Calculated properties

Q: What does DFT-r2SCAN give for the (110) surface of CoPtNi3 [I4mm] (3.6 Å film)?
A: The E$_{vac}$ − E$_{F}$ is 5.11 eV.

Task: estimate the r²SCAN+rVV10 result for the HfTaNiSi$_{2}$ (010) surface [C2/m, no. 12] (5.7 Å film).
Answer: E$_{vac}$ − E$_{F}$ 4.55 eV

Q: What does DFT-r2SCAN give for a thin (110)-oriented layer of Ti$_{3}$Co$_{2}$Cu (about 8 Å thick) (remark: doubtful)?
A: The E$_{vac}$ − E$_{F}$ is 4.07 eV.

Task: estimate the rVV10 result for a 2D sheet of MoReS$_{3}$Se [Cm, no. 8] (1 layer) (remark: doubtful).
Answer: E$_{vac}$ − E$_{F}$ 4.39 eV

Q: What does DFT-r2SCAN give for a thin (11-20)-oriented layer of KBaBi (about 12 Å thick, with Au for the outermost K) (remark: doubtful)?
A: The E$_{vac}$ − E$_{F}$ is 3.10 eV.

Task: estimate the DFT-HSE06 result for the LaRhAgGa$_{2}$ (100) surface [P4/nmm, no. 129] (8.6 Å film).
Answer: E$_{vac}$ − E$_{F}$ 3.81 eV

Q: What does DFT-r2SCAN give for a 2D sheet of NbCrS$_{5}$ [P2$_{1}$/m, no. 11] (2 layers)?
A: The E$_{vac}$ − E$_{F}$ is 5.21 eV.

Q: What does DFT-PBEsol give for the (101) surface of Zr2TiGa2 [P4/mbm] (11.6 Å film)?
A: The E$_{vac}$ − E$_{F}$ is 3.76 eV.

Q: What does r²SCAN-L give for the Ti$_{2}$Rh (001) surface [I4/mmm, no. 139] (4.8 Å film)?
A: The E$_{vac}$ − E$_{F}$ is 3.74 eV.

Q: What does DFT-PBEsol give for the Rh$_{4}$Co (11-20) surface [R-3m, no. 166] (4.0 Å film)?
A: The E$_{vac}$ − E$_{F}$ is 4.51 eV.

Q: What does r²SCAN+SOC give for the (100) surface of SrAu5Zn [I-4m2] (3.6 Å film)?
A: The E$_{vac}$ − E$_{F}$ is 4.87 eV.

Task: estimate the DFT-PBEsol result for selenium-site phosphorus (P$_{Se}$) (site 2 of 5) in a sheet of ordered W$_{0.4}$Mo$_{0.6}$Se$_{2}$ (1 in 20).
Answer: E$_{vac}$ − E$_{F}$ 5.33 eV